| Formula | System | Theory | Remark | Transition level above valence band of Si (-1/-2) [eV] |
|---|---|---|---|---|
| missing Si atom near the interface of SiO2 with Si(001) (model 3) | 3.4 Å into the Si from interface 1 | HSE06 | one site in one model; one charge is only metastable; includes a wider rearrangement of the stack; this method missed its lab check | 1.30 |